Computed values

* sixth transition state in the aqueous cleavage of the Si-N bond of Si(NHSiH3)2F-NHSiH3 (a cluster model of silicon nitride) by HF with H3O⁺, 3 further explicit waters, etchant at 1 mol/L, its parts already together, associative path; at this point: Si-N breaks: ωB97M-V/SMD//B3LYP-D4 Wiberg bond index of the Si–N bond to the leaving group 0.05, net atomic charge of the silicon centre from intrinsic atomic orbitals 1.91 e, charge of the departing N atom in the intrinsic atomic orbital basis -1.02 e
* amorphous Al2O3 film surface with an areal OH density of 7.2/nm², reaction O-H* + Hf(NMe2)4 → O-Hf(NMe2)3* + HNMe2 (Hf(NMe2)4 = tetrakis(dimethylamido)hafnium) at a full inhibitor layer of acetic acid (bound by AcOH + OH* → C2H3O2* + H2O; 5.4 per nm²), 1.11 nm² cell: r²SCAN+rVV10 (remark: not checked against measurements; one patch of a glass that a learned potential made; the reference layer relaxed to a lower form; the slab has a lower form) transition-state level, with the zero of energy at the separated reactants 1.08 eV, reaction barrier from the adsorbed state 2.09 eV
* In2O3 in the amorphous phase, In atom (bonded to 5 O; 2.95 Å from the defect) at an O vacancy (charge +2; the missing O was bonded to 4 In; nearest metals In at 2.2 Å, In at 2.5 Å, In at 2.9 Å, In at 3.0 Å and In at 3.6 Å): LAK on r²SCAN geometries (remark: such values missed their lab check, which had only other elements; a learned potential made the glass) ¹¹⁵In C_Q 290 MHz
* a-In–Ga–Zn–O with cation ratio In:Ga:Zn = 2:2:1, O atom (bonded to 2 In and 1 Ga at 1.84 to 2.22 Å), defect-free, quenched sample 6: r²SCAN (remark: such values missed their lab check; a learned potential made the glass) ¹⁷O NMR quadrupolar coupling parameter C_Q 5.01 MHz, quadrupolar asymmetry 0.16